{"compound": "monoclinic hafnium(IV) oxide", "space_group": "P2_1/c", "system": "nitrogen interstitial defect, charge 0, spin 1/2, about C1 symmetry, nucleus: O with 3 Hf at 2.04 to 2.16 Å, 2.5 Å from the atom with the most spin", "method": "HSE06 hybrid DFT", "isotropic ¹⁷O hyperfine coupling a [MHz]": -15.0, "axial ¹⁷O hyperfine coupling b (A∥ = a + 2b) [MHz]": -9.02, "quadrupole coupling eQVzz/h of ¹⁷O [MHz]": 0.95, "field-gradient asymmetry η": 0.85, "net spin on the atom (in its Voronoi cell) [electrons]": 0.051, "net s spin on the atom (in its PAW sphere) [electrons]": 0.002}
{"compound": "amorphous TiO2 with 4.1 OH/nm²", "system": "reaction [C2H5O]* + HfCl4 → Cl* + [C2H5O]HfCl3 at a full inhibitor layer of ethanol (bound by EtOH + OH* → C2H5O* + H2O; 4.1 per nm²), 1.46 nm² surface unit cell, gas-phase pressure of 10 Pa", "method": "transition-state theory on r2SCAN+rVV10", "remark": "not checked against measurements; a higher saddle may lie on the way; no saddle was found; one patch of a glass that a learned potential made; the products lie above the transition state; with estimated vibrations", "log10 of the reaction probability per collision (250 °C)": 0.0}
{"compound": "β-Si3N4(0001) with 6.0 OH and 6.0 NH per nm², carrying the product of Ru(dmbd)(CO)3 → Ru(dmbd)(CO)2* + CO", "system": "H2 adsorbed, 1.50 nm² surface unit cell, gas-phase pressure of 10 Pa", "method": "transition-state theory on optB88-vdW//r2SCAN+rVV10", "remark": "not checked against measurements; the slab has a lower form", "log10 of the equilibrium fractional coverage by the intact molecule, ignoring reactions (250 °C)": -7.4}
{"compound": "5-layer stack of BN in Ab Bc Ca Ac Ca stacking", "system": "site order: bottom to top, uppercase = anion", "method": "HSE06 on r2SCAN+rVV10 geometries", "remark": "not checked against measurements", "mean electrostatic potential at layer 2's atoms minus layer 1's (from the bottom) [mV]": 133.4, "mean electrostatic potential at layer 3's atoms minus layer 2's (from the bottom) [mV]": 117.6, "mean electrostatic potential at layer 4's atoms minus layer 3's (from the bottom) [mV]": 1.6, "mean electrostatic potential at layer 5's atoms minus layer 4's (from the bottom) [mV]": -21.3}